First-principles data

With MACE-MPA-0 (machine-learned potential), we obtain for Cs substituting for Ba in BaMgAg2In [I-4m2, #119] (on 1 of 5 sublattice sites) an energy of substitution of 1.52 eV. With DFT-PBEsol, we obtain for the (11-20) surface of Ti2NbMoC4 [R-3m] (6.1 Å film) a γ_surf of 3.45 J m-2. Calculations on an indium phosphide(100) slab [P4_2/mnm, #136] (slab thickness = 7.2 Å) with hybrid DFT (HSE06) yield a computed E_g of 1.91 eV. Experiment gives bulk InP (phase not stated) a band gap of 1.35 eV (direct, approximate). With DFT (LDA), we obtain for palladium a mean density of states in a window of roughly ±0.4 eV centred on E_F of 1.798 states/eV per atom. Calculations on a Hf6Si2P(10-10) slab [P-62m, #189] (slab thickness = 12.4 Å) with hybrid DFT (HSE06) yield a mean density of states in a window of roughly ±0.2 eV centred on E_F of 0.437 states/eV per atom. Calculations on Ag2Se [Pnma] with DFT-PBEsol yield an enthalpy of formation of -0.04 eV per atom. Experimentally, Ag2Se (P212121) has a formation enthalpy of -9 kcal/mol, or -0.13 eV/atom (298 K). With HSEsol, we obtain for a Ca2AlGeAs(010) slab [P2_1/m, #11] (slab thickness = 8.5 Å) an ionisation energy of 3.84 eV. With hybrid DFT (HSE06), we obtain for a CrNi2(001) slab [I4/mmm, #139] (slab thickness = 16.0 Å) a mean density of states in a window of roughly ±0.2 eV centred on E_F of 0.761 states/eV per atom. With DFT-PBEsol, we obtain for a HfZr2TiN4(11-20) slab [P-6m2, #187] (slab thickness = 6.2 Å) a vacuum work function of 3.74 eV. With optPBE-vdW, we obtain for Ti substituting for Hf in Hf2Zr7 [P-62m, #189] (on 1 of 6 sublattice sites) an energy of substitution of 0.05 eV. With HSE12s, we obtain for La4PS3 [I4/mmm, #139] a volume of 25.8 Å³/atom. Calculations on a Ba2CaMoO6(010) slab [C2/m, #12] (slab thickness = 8.8 Å) with hybrid DFT (HSE06) yield an ionisation energy of 6.12 eV. Calculations on a neutral vanadium vacancy in Nb2VWC3 [R3m, #160] (28-atom supercell, elemental reference states) with hybrid DFT (HSE06) (remark: doubtful: it includes the strain energy of another functional's geometry) yield a ΔE_f of 4.14 eV. With DFT-PBEsol, we obtain for a MoRuGe(11-20) slab [P-6m2, #187] (slab thickness = 8.4 Å) a γ_surf of 2.49 J m-2. Calculations on a film with its surfaces parallel to the (100) planes of CaFe2SiP (slab thickness of about 8 Å) with hybrid DFT (HSE06) yield a mean density of states in a window of roughly ±0.2 eV centred on E_F of 0.176 states/eV per atom, a spin polarization near E_F of 55.51 % and a largest local spin magnetic moment μ_spin of 2.803 μB. Calculations on S substituting for Se in a sheet of ScAgP2Se6 (1 in 18) with HISS yield a conduction band minimum below the vacuum level of 3.61 eV. Calculations on Ag substituting for Pd in CaPd2Zn2 [P4/mbm, #127] (on 1 of 12 sublattice sites) with DFT (r2SCAN) yield an energy of substitution of 1.24 eV. With mBEEF, we obtain for Hf4W2Al5Sn [C2, #5] (middle dopant–dopant configuration) (remark: doubtful: it includes the strain energy of another functional's geometry) a defect–defect interaction energy (negative if attractive) of -0.064 eV. Calculations on nickel gallate [I4_1/amd, #141] with DFT (r2SCAN) yield a mean density of states in a window of roughly ±0.4 eV centred on E_F of 0.430 states/eV per atom, a spin polarization near E_F of -100 % and a largest local spin magnetic moment μ_spin of 1.637 μB. With vdW-DF3-opt1, we obtain for the (110) surface of Ca3RhSn3 [C2/m] (8.4 Å film) a vacuum work function of 2.73 eV. With mBEEF, we obtain for Mg substituting for Ag in Ag2CdSnS3Se [Cm, #8] (on 1 of 8 sublattice sites) a computed energy gap between occupied and unoccupied states of 0.000 eV. With r2SCAN+SOC, we obtain for Hg substituting for Zn (site 3 of 6) in Mg2Zn6S5Se3 [P3m1] (1 in 18) (remark: doubtful: it includes the strain energy of another functional's geometry) an energy of substitution of 1.32 eV. With PET-OMAD-S (machine-learned potential), we obtain for SrAuSbSe3 [P2_1/m, #11] an isotropic shear modulus μ (Hill approximation) of 19.04 GPa, a Hill-averaged Young's modulus of 49.99 GPa, a Poisson's ratio (Voigt–Reuss–Hill average) of 0.313, an aggregate compressional wave velocity V_P of 3.127 km s⁻¹, a polycrystalline shear wave velocity of 1.632 km s⁻¹ and a Debye temperature derived from elastic moduli of 186.2 K. Calculations on VAu8 [I4/mmm, #139] with DFT (r2SCAN) (remark: not the ground state) yield a mean density of states in a window of roughly ±0.2 eV centred on E_F of 0.550 states/eV per atom, a spin polarization near E_F of 31.34 % and a largest local spin magnetic moment μ_spin of 2.631 μB. Calculations on a NiAuSnSb(11-20) slab [P3m1, #156] (slab thickness = 4.1 Å) with HISS+SOC (remark: doubtful: it includes the strain energy of another functional's geometry) yield a γ_surf of 0.80 J m-2. Calculations on a MgPd2Ag6(001) slab [C2/m, #12] (slab thickness = 18.0 Å) with DFT-PBEsol yield a γ_surf of 1.27 J m-2. Calculations on a neutral S interstitial in Cd3ZnS4 [Pm, #6] (calculated in a cell of 32 atoms) with DFT (r2SCAN) yield a largest displacement of a host atom of 1.043 Å. With HSE03, we obtain for an Y3Ag2In(110) slab [P4/mmm, #123] (slab thickness = 10.2 Å) a computed E_g of 0.00 eV. Calculations on HfSnPtSe6 [Cm, #8] with OFR2 (remark: doubtful: it includes the strain energy of another functional's geometry) yield an enthalpy of formation of -0.74 eV per atom. Calculations on a neutral Zn vacancy (14-fold site) in BaLa2Zn3 [P4/mmm, #123] (calculated in a cell of 24 atoms) with r2SCAN+SOC yield a mean density of states in a window of roughly ±0.4 eV centred on E_F of 0.933 states/eV per atom. With HISS, we obtain for a film with its surfaces parallel to the (110) planes of PdNi4 (roughly 9 Å in thickness, a {100} face of the cubic parent, outermost palladium substituted with platinum) a computed E_g of 0.00 eV. With TM, we obtain for a sheet of NbMoS2Se2 [Cm] (1 layer) a computed E_g of 0.00 eV.